Computed values

formula, system, method, remark, binding energy Eb of the hafnium 4f7/2 level with respect to the vacuum level of the surface without adsorbates (calibrated to one measured line) [eV]
clean (001)-oriented monoclinic HfO2 surface, "surface Hf atom (bonded to 6 O, and to N of the adsorbate; 1.0 Å below the adsorbate-free surface's top heavy atom) beside intact adsorbed N2H4, coverage 0.95 per nm²", HSE06 ΔSCF on r2SCAN+rVV10 geometries, "its lab check passed, but had no case like this; the surface is metastable, as it has a lower form; its calibration, in a metal, may not carry over; less sure for a transition metal in a compound", 22.21